Simulation summary

* Pt5Al (space group P-62m), (10-10) surface, 16.6 Å film: HSE12 work function 5.26 eV
* Fr₄TlBr₅ (space group I4, tetragonal), (1 0 0) surface, 11.3 Å film: HSE06 hybrid DFT electron affinity 1.11 eV
* HfTi4C2N3 (space group C2/m), (001) surface, 9.7 Å film: DFT (PBEsol) surface energy 2.64 J/m²
* LaRuIn5 (space group P4/mmm), neutral In-on-Ru antisite, 28-atom cell: HISS density of states within about 0.4 eV of the Fermi level 0.325 states/eV per atom
* Ir₂CoAl (space group P3m1, trigonal): DFT (PBEsol) formation energy -0.15 eV per atom
* InGa₆As₃Sb₄ (space group Imm2, orthorhombic), neutral vacancy on the Sb sublattice (V_Sb) (site 1 of 4), 28-atom cell, from the pure elements: DFT (PBEsol) formation energy 1.70 eV
* Sc₂ZrIr₉ (space group P4/mmm, tetragonal), neutral vacancy on the Ir sublattice (V_Ir) (site 3 of 4), 24-atom cell: r2SCAN meta-GGA density of states within about 0.4 eV of the Fermi level 0.832 states/eV per atom
* Au₃Ag₃Al₂ (space group P6̄2m, hexagonal), (101̄0) surface, 12.5 Å film: DFT-LDA work function 4.70 eV
* Mn2AlSi (space group I4/mmm), (100) surface, 5.6 Å film: HSE06 hybrid DFT magnetic moment 1.74 μB per atom
* TiNbZn₄ (space group F4̄3m, cubic), neutral vacancy on the Zn sublattice (V_Zn), 24-atom cell: HISS density of states within about 0.4 eV of the Fermi level 0.618 states/eV per atom
* ScZn₂Ga (space group P4/mmm, tetragonal), Pb substitutional on Ga (Pb_Ga), 1 in 8: GAM density of states within about 0.4 eV of the Fermi level 0.538 states/eV per atom
* AuZn₂Ga (space group P4/mmm, tetragonal), (1 1 0) surface, 9.8 Å film: HSE12 work function 4.35 eV
* Sr₂GeS₄ (space group Fddd, orthorhombic): PET-OMat-S (machine-learned potential) bulk modulus 36 GPa
* ZrPd₅As (space group P4/mmm, tetragonal), neutral vacancy on the As sublattice (V_As), 28-atom cell, from the pure elements: TM (remark: doubtful: it includes the strain energy of another functional's geometry) formation energy 1.73 eV
* V₅Ir (space group Cmmm, orthorhombic), (0 1 0) surface, 6.2 Å film: DFT (PBEsol) work function 4.80 eV
* Hf₆Zr₂C₄N (space group C2/m, monoclinic): DFT (PBEsol) energy of mixing from Hf8C4N and Zr8C4N in the R-3m structure -0.804 meV/atom
* In₂TeS (space group Pmn2₁, orthorhombic): PET-MAD-S 1.6+D3(BJ) (machine-learned potential) formation energy -0.55 eV per atom
* Zr₃AlS (space group Cmcm, orthorhombic), Hf substitutional on Zr (Hf_Zr) (15-fold site), 1 in 18: HSE06 hybrid DFT density of states within about 0.4 eV of the Fermi level 0.486 states/eV per atom
* MnFe5PdNi3 (space group P4mm): PET-OMat-S (machine-learned potential) bulk modulus 100 GPa
* Zr₂Ti₃O₅ (space group C2/m, monoclinic): MACE-MPA-0 (machine-learned potential) transverse speed of sound in a polycrystal 3.614 km/s, elastic Debye temperature 522.8 K
* TiAlIr2Co4 (space group Pmm2): GAM density of states within about 0.4 eV of the Fermi level 1.126 states/eV per atom, spin polarisation near the Fermi level -64.46 %, largest spin moment on one atom 1.724 μB
* TiCoAs (space group Pnma, orthorhombic), vanadium substitutional on Ti, 1 in 8: HSE06 hybrid DFT (remark: doubtful: it includes the strain energy of another functional's geometry) substitution energy 0.39 eV
* MgScTi4Co6 (space group I4/mmm): DFT (PBEsol) volume 13.1 Å³ per atom
* La₃Pd (space group Cmcm, orthorhombic), (1 1 0) surface, 3.7 Å film: r2SCAN meta-GGA mean distance to the nearest neighbour 3.078 Å, distance between the film's outermost nuclei 3.198 Å, shortest distance between two atoms 3.018 Å
* Sc₃Zr₃MnSb₂ (space group P6̄2m, hexagonal), neutral vacancy on the Sb sublattice (V_Sb), 27-atom cell: PBEsol+DMFT largest lasting moment of a d shell in the paramagnet 1.043 μB, largest instantaneous moment of a d shell 2.298 μB
* Y₂ScAu (space group Imm2, orthorhombic): SCAN+rVV10 (remark: doubtful: it includes the strain energy of another functional's geometry) formation energy -0.60 eV per atom
* Ta₆Nb₅ (space group C2/m, monoclinic): DFT (PBEsol) formation energy 0.00 eV per atom
* LaPt₂SnP (space group P4/nmm, tetragonal), (1 1 0) surface, 8.9 Å film: DFT (PBEsol) surface energy 1.07 J/m²
* Ca2Pb4TeSe3S2 (space group Pmm2): HSE06 hybrid DFT computed band gap 1.32 eV
* ScFeO₃ (space group Pnma, orthorhombic): r2SCAN meta-GGA formation energy -2.67 eV per atom
* AlB₂N₂P (space group I4̄m2, tetragonal), (1 0 0) surface, 4.5 Å film: r2SCAN meta-GGA surface energy 1.81 J/m²
* AgCu₃ (space group P4/mmm, tetragonal), (1 1 0) surface, 5.7 Å film: DFT (PBEsol) work function 4.69 eV